DFT results

Calculations on a Ga atom (bonded to 4 O; 2.85 Å from the defect) at an O vacancy holding two H (charge 0; as two H on metals; the missing O was bonded to 2 In and 1 Zn; nearest metals In at 2.0 Å, In at 2.1 Å, Zn at 2.2 Å, Ga at 2.9 Å and Zn at 3.3 Å) in non-crystalline InGaZnO₄ formed by cooling at 3 kelvin per picosecond with LAK on r2SCAN geometries (remark: such values missed their lab check; a learned potential made the glass) yield a ⁷¹Ga quadrupolar coupling constant C_Q of 23.3 MHz.
With r2SCAN-D4/SMD//B3LYP-D4, we obtain for the aqueous cleavage of the Si-N bond of SiF3-NHSiH3 (a cluster model of silicon nitride) by water (helped by NH3) (3 further explicit waters, etchant at 1 mol/L, associative path) (remark: this method missed its lab check; the change with temperature is unreliable; ωB97M-V's Si-N barriers are far below those from measured etch rates) a log10 k (Eyring, per bond, k in s⁻¹, 80 °C, 1 M etchant) of 7.8.
Calculations on a free-standing Hf₀.₅Zr₀.₅O₂ slab (parent phase: monoclinic P21/c, orientation: (011), cation layers: 8) (alternate-plane Hf/Zr ordering, ε_biaxial = -3%, bare surfaces) with r2SCAN+rVV10 (remark: not checked against measurements) yield a bulk stress σ_xx at the same strain (x along the 4.95 Å in-plane cell edge, tension positive) of -9.73 GPa, an in-plane stress perpendicular to the 4.95 Å cell edge in the bulk crystal at the same strain (tensile positive) of -11.67 GPa, an unsigned in-plane shear stress of the strain-matched bulk in the direction of the 4.95 Å cell edge of 1.64 GPa, a surface stress component parallel to the 4.95 Å lattice vector (positive = tensile) of 1.01 N/m, a transverse surface stress (90° to the 4.95 Å cell axis, tensile > 0) of 6.35 N/m and an absolute shear surface stress along the 4.95 Å lattice vector of 1.09 N/m.
With ωB97M-V//ωB97X-D3(BJ), we obtain for gaseous V(NMe2)4⁺ (cation of: tetrakis(dimethylamido)vanadium) a spin multiplicity of the ground state of 1.